1. α-yttrium disilicate, (01$\bar{1}$) face, O termination above YO: r²SCAN calculated band gap energy at the crystal face 4.48 eV
2. AlN (aluminum nitride), defect pair of hydrogen in an interstitial position and yttrium at the aluminum position: r²SCAN metastable charge-state transition level (1+/0) referenced to the VBM 3.94 eV, metastable charge-state transition level (0/1−) referenced to the VBM 1.63 eV
3. Ge$_8$SeTe$_7$ (R3m, no. 160), small hole polaron: r2SCAN+rVV10 (remark: no self-trapped carrier was found) self-trapping energy 0.00 eV
4. CuAuSeS3 (P21/m), (001) surface, ending in S over Cu, from the bulk band edges: r²SCAN valence band maximum below the vacuum level 5.2 eV
5. MnAl2O4 spinel (Fd-3m): r2SCAN+U calculated band-gap energy 3.7 eV
6. Mg$_3$Nb$_6$O$_{11}$ (P$\bar{3}$m1, no. 164), (0001) face, Mg termination above 3 O, from the bulk band edges: r²SCAN valence band maximum below the vacuum level 3.5 eV
7. CuB(S0.75Se0.25)2 (I-42d, No. 122), substitutionally disordered alloy: r²SCAN V/N 15 Å3/atom
8. Hf$_3$Ni$_4$Sb$_4$ (I$\bar{4}$2m, no. 121), (001) face, half a plane of Ni termination above HfSb$_2$, from the bulk band edges: HSE06 CBM depth below vacuum 4.0 eV
9. IrF$_4$ (iridium tetrafluoride) (P2$_1$/c, no. 14): r2SCAN+rVV10 calculated band-gap energy 0.5 eV
10. MgO (Fm-3m), Co on Mg's site: r2SCAN with HSE06 band edges emission FWHM at 300 K for hole capture in charge state -1 0.76 eV
11. GaSb (gallium antimonide), defect pair of an antimony-site vacancy and beryllium at the gallium position: HSE06 (remark: the host may rearrange around Be_Ga–v_Sb(-2)) spin magnetic moment in the -2 charge state 0 μ_B
12. m-zirconia, defect pair of hafnium at the zirconium position and fluorine at the oxygen position: HSE06 charge-state transition level (1+/0) referenced to the VBM 5.09 eV, charge-state transition level (1+/0) under the CBM 0.12 eV